Calculated properties

Within WC, Bi3Sb5 (space group R3m) (remark: doubtful: the k-points may have missed a band edge, or a crossing of bands) is found to have a calculated HOMO-LUMO energy gap ΔE_HL of 0.103 eV.

A neutral N vacancy in MoN (space group P63/mmc) (under -0.8% of biaxial strain in the (0001) plane, 32-atom cell) was studied in r²SCAN, where its average DOS within approximately ±0.4 eV of the Fermi level equals 0.389 states/eV per atom.